DFT results

vacancy on an O site with 2 Al taking the place of 2 neighbouring Hf near the monoclinic HfO2(001)/a-SiO2 interface, 0.2 Å into the monoclinic HfO2 from interface 1; HISS (remark: one site in one model; includes a wider rearrangement of the stack; the same calculation in HSE06 missed its lab check); transition level above valence band of monoclinic HfO2 (-1/-2): 5.16 eV